1. Ge3C2 [I-4m2], neutral Ge vacancy (site 4 of 4), 50-atom cell: MVS density of states within about 0.4 eV of the Fermi level 0.001 states/eV per atom
2. IrSnSe4 [C2/m], Cl substituting for Se (next to 1 Ir and 2 Sn), 1 in 24: HISS density of states within about 0.4 eV of the Fermi level 0.405 states/eV per atom
3. hexagonal Zr3Hf3Ge2P [P-62m]: HSE06 density of states within about 0.4 eV of the Fermi level 0.256 states/eV per atom
4. tetragonal WMo8 [I4/mmm], Va(Mo)^{0} defect (next to 8 Mo), supercell of 27 atoms: PBEsol (remark: doubtful) density of states within about 0.4 eV of the Fermi level 0.675 states/eV per atom
5. HfWSi [Pnma], Zn substituting for W, 1 in 8: PBEsol density of states within about 0.4 eV of the Fermi level 0.390 states/eV per atom
6. NbW4S10 [Cm]: GFN1-xTB (tight binding) density of states within about 0.4 eV of the Fermi level 0.366 states/eV per atom
7. tetragonal ScZr2Zn3 [P4/mmm]: vdW-DF-cx density of states within about 0.4 eV of the Fermi level 0.777 states/eV per atom
8. trigonal Y3PdIn5 [P31m], In(i)^{0} defect, supercell of 27 atoms: HSE06 (remark: doubtful: a label or description may not fit the structure that was computed) density of states within about 0.4 eV of the Fermi level 0.330 states/eV per atom
9. rhombohedral Ta4Mo2RuCo [R-3m]: HSEsol density of states within about 0.4 eV of the Fermi level 0.289 states/eV per atom, spin polarisation near the Fermi level 24.67 %, largest spin moment on one atom 1.822 μB
10. trigonal TaPt2SSe5 [P3m1], Va(Pt)^{0} defect (next to 3 S and 3 Se), supercell of 36 atoms: r²SCAN+SOC density of states within about 0.4 eV of the Fermi level 0.441 states/eV per atom
11. tetragonal Ta3Mo5 [I4mm]: optPBE-vdW density of states within about 0.4 eV of the Fermi level 0.541 states/eV per atom
12. Hf3TaSe8 [P-3m1], neutral Hf vacancy (site 2 of 2), 36-atom cell: rVV10 density of states within about 0.4 eV of the Fermi level 0.467 states/eV per atom